{"formula": "surface reaction NH2* + O* → NH* + OH* on an Al/Cu-terminated η2-CuAl(001) slab in the b < c < a axis setting", "xc": "optB88-vdW//rev-vdW-DF2", "remark": "the same calculation in rev-vdW-DF2 missed its lab check", "activation energy relative to the separately adsorbed reactants [eV]": 1.17}
{"formula": "amorphous 1:1:4 indium-gallium-zinc oxide", "case": "In atom (with a share of the trapped electrons; neighbours O at 2.06, 2.09 and 2.13 Å; nearest metal Zn at 2.72 Å; 1.82 Å from the defect) at an O vacancy holding one H (charge -1; as H on metal; the missing O was bonded to 1 In and 2 Zn; nearest metals Zn at 1.6 Å, Zn at 1.8 Å, In at 1.8 Å, Zn at 2.8 Å and In at 2.9 Å)", "xc": "r2SCAN ΔSCF", "remark": "not checked against measurements; a learned potential made the glass; metals trap two of the electrons, and in HSE06 such forms are almost never as stable as charge +1; without the cell's charged background, about 0.2 eV higher per unit of positive charge", "In 3d core-level shift (CLS) from the mean In binding energy in the pristine film [eV]": -0.56}
{"formula": "thermal (non-plasma) ALD of Ni on Ni(111), a NiCp(NO) half-cycle followed by a N2O half-cycle", "case": "doses: 10 Pa for 2 s then 100 Pa for 10 s, with 5 s purges", "xc": "a mean-field microkinetic model on r2SCAN+rVV10//rev-vdW-DF2 (worse than guessing on published processes)", "remark": "this model missed its lab check; the model has no sink for the precursor's carbon, so any that stays limits growth", "lowest deposition temperature within the ALD window, scanned from 50 to 400 °C [°C]": 400}
{"formula": "the product complex of the gas-phase abstraction SiH2I2 + NH2 → SiHI2 + NH3", "case": "doublet", "xc": "PW6B95-D3(BJ)//ωB97X-D3(BJ)", "remark": "not checked against measurements", "enthalpy minus the summed enthalpies of the isolated reactants, all at 298 K [kJ mol⁻¹]": -118.5}
{"formula": "NH2 adsorbed on Ru(0001) precovered with 1.3 cod per nm²", "case": "1.59 nm² cell, cod: 1,5-cyclooctadiene", "xc": "rev-vdW-DF2", "remark": "this method missed its lab check on clean surfaces", "formation energy relative to NH3(g) and H2(g) [eV]": -0.60}
{"formula": "unsupported monoclinic θ-Al2O3(010) film (C2/m, 7 cation layers)", "case": "clean slab, indexed to a 11.8 × 2.9 × 5.6 Å bulk cell", "xc": "one-shot HSE06 on r2SCAN+rVV10 orbitals and geometries", "remark": "not checked against measurements; the k-mesh can miss a band edge", "electron affinity from the bulk CBM, averaged over both surfaces [eV]": 2.88}
{"formula": "bare Ta(110)", "case": "O atom (bonded to 3 Ta of the surface) of reacted N2O (split into N2 (on Ta) and O (on Ta)), coverage 0.81 per nm²", "xc": "r2SCAN ΔSCF on r2SCAN+rVV10 geometries", "remark": "other products may be lower", "O 1s core-level binding energy relative to EF (calibrated against one experimental peak) [eV]": 530.67}
{"formula": "the reaction SiHCl3* → SiCl3* + H* on Co/Si-terminated CoSi(100) precovered with 4.3 PF3 per nm²", "case": "1.17 nm² cell", "xc": "harmonic transition-state theory on RPBE//rev-vdW-DF2", "remark": "an adsorbed state may be short-lived; may be too fast, as any rise to the separated fragments isn't counted; the reactant is unbound in this method, so this means little", "lg(k_fwd/s⁻¹) at 200 °C": 0.2, "lg(k_fwd/s⁻¹) at 300 °C": 2.3, "lg(k_fwd/s⁻¹) at 400 °C": 3.7}
{"formula": "the reaction Al(CH2CHCH2)I* → AlI* + CH2CHCH2* on Al-terminated NiAl(100)", "xc": "optB88-vdW//rev-vdW-DF2", "remark": "the same calculation in rev-vdW-DF2 missed its lab check; the saddle has no imaginary mode on a rigid slab; the barrier may be too low, as DFT didn't follow the whole path", "forward barrier Ea,fwd, referenced to the adsorbed reactant [eV]": 0.25}
{"formula": "monolayer-H-terminated diamond(111) (one H per top C)", "case": "surface C atom (bonded to 3 C, and to O of the adsorbate; level with the adsorbate-free surface's top heavy atom) beside reacted atomic O (turned into OH (with H from the slab, on C)), adsorbed at an areal density of 1.14/nm²", "xc": "HSE06 ΔSCF on r2SCAN+rVV10 geometries", "remark": "other products may be lower", "EB(C 1s) (adsorbate-free surface E_vac = 0, calibrated to one experimental line) [eV]": 289.84, "C 1s chemical shift referenced to the substrate's own C 1s line [eV]": 1.61}
{"formula": "one substitutional Ru at a first-layer Si site on Si/Ti-terminated TiSi2(131) (C54 structure)", "case": "crystal axes a, b, c in order of increasing length", "xc": "r2SCAN+rVV10 on rescaled rev-vdW-DF2 geometries", "remark": "the same calculation in rev-vdW-DF2 missed its lab check on pure metals", "formation energy of substitutional Ru on the Si site (referenced to the elemental solids) [eV]": 1.07, "energy of segregation from the corresponding site 4.6 Å deep to this site (negative if favorable) [eV]": -0.36}
{"formula": "hafnium zirconium oxide (HfZrO4)", "sg": "Pc", "case": "V(O)-Sc(Hf) complex, polar orthorhombic phase, Hf and Zr in alternate (001) planes, charge +1, on the O site with 2 Hf at 2.04 to 2.13 Å and 1 Zr at 2.17 Å, atom: Sc with 6 O at 2.07 to 2.26 Å, part of the defect", "xc": "r²SCAN", "QTAIM atomic charge of Sc in the ground state [e]": 2.08}
{"formula": "Al–O bond cleavage in AlCl2(H2O)-OAl(OH)2(H2O) (a cluster model of Al2O3) by HF together with H3O⁺ in aqueous solution", "case": "3 additional explicit water molecules, 1 M preassociated etchant, incoming ligand binds to the metal first", "xc": "r2SCAN-D4/SMD//B3LYP-D4", "remark": "this method missed its lab check; the metal has fewer neighbors than in many solids, so may react far more easily than its film; the metal may hold too few waters; ωB97M-V's barriers on metals are below measured ones; forms with a further bridge, which can be much lower, were left out", "activation free energy at 25 °C (largest rise from the reactants or any earlier minimum) [kJ mol⁻¹]": 42.0, "per-bond log10 TST rate (rate in s⁻¹) for 1 M preassociated etchant at T = 25 °C": 5.4}
{"formula": "bare β-Mo2N(001)", "case": "etch step CCl4(g) → CCl3 (on 2 Mo) + Cl (on 2 Mo), where the CCl3 is held only through its Cl, with no bond from its C to the surface (CCl4 breaking its C-Cl bond), 1.44 nm² cell", "xc": "rev-vdW-DF2//r2SCAN+rVV10", "remark": "not checked against measurements; a far lower form of the product probably exists; its electronic state is in doubt; r2SCAN+rVV10's magnetism here may be an artefact; the surface is metastable, as it has a lower form", "energy of the product relative to the separated reactants [eV]": -2.78}
{"formula": "luzonite Ga3AlAs4", "case": "Cd(Ga), atomically ordered alloy, growth limit most favourable to defect formation, cadmium and gallium chemical potentials of -0.23 and -0.8 eV, respectively, measured from the elements", "xc": "r2SCAN with HSE06 band edges + a hydrogenic model with r2SCAN's band mass", "remark": "not checked against measurements", "formation energy (charge 0, Fermi level at VBM) [eV]": 1.04}
{"formula": "elementary step HCO* → CH* + O* on CoAl(110) (Al/Co termination, Al(CH3) precoverage 3.3 nm⁻²)", "case": "lateral cell area: 0.91 nm²", "xc": "rev-vdW-DF2", "remark": "this method missed its lab check on clean surfaces' barriers; the program warned about an electronic state", "forward barrier Ea,fwd, referenced to the adsorbed reactant [eV]": 0.52, "Ea of the reverse step, with the products adsorbed apart as the reference [eV]": 1.26, "ΔEa,app (covered − clean), with gas-phase reference states [eV]": 0.03}